First-principles data

1. HfO2/SiO2 bilayer on (001)-oriented Si0.75Ge0.25 epitaxially strained to the Si lattice, added S atom (bonded to 1 Si at 2.04 Å; 0.4 Å into the amorphous SiO2 from the Si0.75Ge0.25/SiO2 interface at the channel's upper face) at a Si dangling bond (backed by one Ge, one O and one Si) with added S (charge -1; 0.2 Å into the Si0.75Ge0.25 from the Si0.75Ge0.25/SiO2 interface at the channel's upper face) in a stack: HSE06 ΔSCF (remark: atoms' shifts narrowly missed their lab check; one small model of the interface; the alloy is an ordered stand-in) S 2p3/2 BE referenced to the Si0.75Ge0.25 VBM (calibrated to a single experimental peak) 159.22 eV
2. (101) face of alpha-cristobalite SiO2 carrying 4.9 hydroxyls per square nanometre as single silanols, S atom (in C8H21HfN2S; bonded to H and Hf; accepting an H bond from O) of the adsorbed product of the step O-Hf(NEt2)3* + H2S → O-Hf(NEt2)2(SH)* + HNEt2 (earlier: Hf(NEt2)4 binds at O-H and loses NEt2 as HNEt2), coverage 0.61 per nm²: HSE06 ΔSCF on r2SCAN+rVV10 geometries (remark: its lab check passed, but had no case like this; the product may have lower forms) E_B(S 2p3/2) (adsorbate-free surface E_vac = 0, calibrated to one experimental line) 167.49 eV
3. bare (010) surface of NiSi (space group Pnma, b < a and b < c), S atom (bonded to H and C, and to Ni of the surface) of intact adsorbed BuSH, coverage 0.89 per nm²: PBEsol ΔSCF on r2SCAN+rVV10 geometries (remark: its lab check passed, but had no case like this; the thin slab distorts; the surface is metastable, as it has a lower form; at best metastable, as a reacted form is lower) S 2p3/2 BE (vs. E_F, one-point calibration to experiment) 163.64 eV
4. clean GaAs(110) slab, S atom (in F3S, which has no bond to the surface; bonded to 3 F) of reacted SF6 (split into F3S (with no bond to the surface) and 3 × F (on Ga)), coverage 0.74 per nm²: HSE06 ΔSCF on r2SCAN+rVV10 geometries (remark: its lab check passed, but had no case like this; other products may be lower; less sure, as electrons probably drifted into a level that the hole pulls down; a charge-transfer final state, so the main line may lie higher; functionals disagree widely) E_B(S 2p3/2) (adsorbate-free surface E_vac = 0, calibrated to one experimental line) 175.29 eV